Calculated properties

DFT (LDA) run on orthorhombic WReSSe3 (Pmn2_1, no. 31) (remark: doubtful: it includes the strain energy of another functional's geometry) finished: E_form = -0.5 eV atom⁻¹
DFT-HSE06 run on monoclinic ordered Y3Mg0.5Zn1.5Ga (Cm, no. 8) finished: E_form = -0.5 eV atom⁻¹
PET-OMat-S (machine-learned potential) run on CoNi2Cu (P4/mmm) finished: E_form = 0.0 eV atom⁻¹
MACE-MPA-0 (machine-learned potential) run on orthorhombic Bi2S3 (remark: doubtful: it includes the strain energy of another functional's geometry) finished: E_form = -0.4 eV atom⁻¹; vs experiment: formation enthalpy -34.2 kcal/mol (298 K)
GAM run on tetragonal RuPt8 (I4/mmm, no. 139) (remark: doubtful: it includes the strain energy of another functional's geometry) finished: E_form = 0.0 eV atom⁻¹
SOGGA run on La4Pd4Zn3Sn (Pm) (remark: doubtful: it includes the strain energy of another functional's geometry) finished: E_form = -0.7 eV atom⁻¹
DFT-PBEsol run on YCuSnS3 (Ama2) finished: E_form = -1.1 eV atom⁻¹
DFT-PBEsol run on Hf3Nb2Mo3C4 (P3m1) finished: E_form = -0.2 eV atom⁻¹
DFT-HSE06 run on monoclinic Y2Cu2Ga (C2/c, no. 15) (remark: doubtful: it includes the strain energy of another functional's geometry) finished: E_form = -0.4 eV atom⁻¹
DFT-PBEsol run on hexagonal Ta5Nb2N7 (P-6m2, no. 187) finished: E_form = -1.3 eV atom⁻¹
DFT-HSE06 run on tetragonal Ti2NiAl (I4/mmm, no. 139) (remark: doubtful: it includes the strain energy of another functional's geometry) finished: E_form = -0.4 eV atom⁻¹
vdW-DF-cx run on orthorhombic InGa2N2As (Imm2, no. 44) finished: E_form = -0.2 eV atom⁻¹